{"formula": "cubic antiperovskite Ca3PN", "case": "p-type carriers", "xc": "HSE06 with spin–orbit coupling", "(PF/τ)_max (300 K) [×10¹⁰ W/(m K² s)]": 6.8, "(PF/τ)_max (600 K) [×10¹⁰ W/(m K² s)]": 19, "(PF/τ)_max (900 K) [×10¹⁰ W/(m K² s)]": 34}
{"formula": "Sn12SrRb10", "sg": "I-43m, cubic", "xc": "DFT-r2SCAN", "cell volume per atom [A^3/atom]": 42.0}
{"formula": "NiZr2Si", "sg": "P2_1/m, monoclinic", "xc": "DFT-r2SCAN", "relative increase in electrical resistivity with temperature at 300 K [% per K]": 0.37, "specific electrical resistance at 77 K [uOhm cm]": 8.7, "ρ_wire (8 nm, 300 K, best of three axes) [uOhm cm]": 51, "current-weighted MFP at 300 K [nm]": 2.8, "Drude lifetime τD at T = 300 K [fs]": 7.6, "Wiedemann–Franz electronic thermal conductivity at 300 K [W/m-K]": 12}
{"formula": "GaAg2BS4", "sg": "I-4, tetragonal", "xc": "DFT-r2SCAN", "elastic modulus c16 [GPa]": 0.2}
{"formula": "Ga3SiCN3", "sg": "Pm, monoclinic", "xc": "DFT-HSE06", "ε∞": 5.39, "refractive index": 2.32, "birefringence magnitude": 0.040, "below-bandgap Fresnel reflectance": 0.158, "electronic polarizability volume [Å³ per formula unit]": 12.5}
{"formula": "Sc2Se3", "sg": "C2/m, monoclinic", "case": "at 600 K", "xc": "DFT-r2SCAN", "κph ∥ a [W/m-K]": 2.4, "b-direction phonon thermal conductivity kph [W/m-K]": 2.3, "κL,c [W/m-K]": 2.0}
{"formula": "Pd3K2Se4", "sg": "Fddd, orthorhombic", "xc": "r²SCAN and r²SCAN+rVV10", "ε∞": 7.82, "ionic dielectric constant": 3.58, "refractive index": 2.80, "birefringence magnitude": 0.267, "below-bandgap Fresnel reflectance": 0.224, "electronic polarizability volume [Å³ per formula unit]": 37.0}
{"formula": "CaN6", "sg": "Fddd, orthorhombic", "observed": "formation enthalpy = 3.5 kcal/mol (298 K)", "xc": "DFT-r2SCAN", "formation energy from the elements [eV atom⁻¹]": -0.20}